Σ13(431)[-111] symmetric tilt GB in fcc Al | GGA-PBEsol (remark: the same calculation in r2SCAN missed its lab check) | interfacial energy of the grain boundary 0.532 J/m^2
Σ3 (11-1)/(-1-15)[1-10] asymmetric tilt GB in B1-MgO | r²SCAN (remark: not checked against measurements) | interfacial energy of the grain boundary 2.567 J/m^2 | excess volume per unit area 0.88 angstrom